[LDA on r2SCAN+rVV10 geometries] shorted metal-ferroelectric-metal structure of Pca2_1 Hf0.5Zr0.5O2(001) with Ta-terminated TaN(111) as top and bottom electrodes, 8 cation planes thick, ordered alloy, rock-salt TaN strained to fit the film, abrupt single-domain model, polarization counted from cubic fluorite, with 1/2 O removed for each outermost cation at its top interface, polarized away from the top interface (remark: not checked against measurements; an electrode reconstructed; an electrode reconstructed in the reference capacitor; includes any change in the interface's reconstruction): relative formation energy ΔE_f (stoichiometric interface as zero, O2 reservoir at 0 K, uncorrected) = 5.38 eV per O removed